DFT results

| crystal | symmetry | system | theory | result |
|---|---|---|---|---|
| Nb2Ta2VAl | C2/m | - | mBEEF | average volume per atom 16.7 Å³/atom |
| TiV2Ir | F-43m | (110)-oriented surface, 6.4 Å film | r²SCAN | surface energy per unit area 2.80 J m⁻² |